MoC in P-6m2, Pd migration by the vacancy mechanism, on C's site, paired with a vacancy of C, rich limits set by the pure elements or spontaneous vacancies, ignoring other compounds; RPBE on r2SCAN geometries (remark: the same calculation in r2SCAN missed its lab check; an upper bound; diffusion in real samples may be far faster); Mo-rich activation energy for diffusion via equilibrium vacancies 3.45 eV; C-rich activation energy for diffusion via equilibrium vacancies 3.82 eV